Simulation summary

The reaction MoCl5 → MoCl4* + Cl* at a full inhibitor layer of CF3C2H4SH (bound by CF3C2H4SH → C3H4SF3* + ½ H2; 5.6 per nm²), less one molecule per cell, on clean TiN(100) (in-plane cell area 1.78 nm², pressure of the gas 10 Pa) was studied in transition-state theory on optB88-vdW//r²SCAN+rVV10 (remark: not checked against measurements; a product has no bond to the surface, and might desorb; its electronic state is in doubt; the product can fall back, so it assumes a further step that takes 1 s; with estimated vibrations), where its log10(net TOF / s⁻¹) at 250 °C, without competing reactions equals -10.6, its log10(net TOF / s⁻¹) at 400 °C, without competing reactions equals -8.8 and its log10(net TOF / s⁻¹) at 550 °C, without competing reactions equals -9.4.
Within rev-vdW-DF2//r²SCAN+rVV10, the reaction Ru(EtCp)2 → Ru(EtCp)* + EtCp* (Ru(EtCp)2 = bis(ethylcyclopentadienyl)ruthenium) at a full inhibitor layer of aniline (bound by aniline → aniline*; 3.3 per nm²) on amorphous HfO2 with 6.7 F per nm² (1.19 nm² cell) (remark: not checked against measurements; from a constrained structure, not a true saddle; one patch of a glass that a learned potential made; the slab has a lower form) is found to have a transition-state level, with the zero of energy at the separated reactants of 3.88 eV and a surface reaction barrier starting from the adsorbed state of 4.63 eV.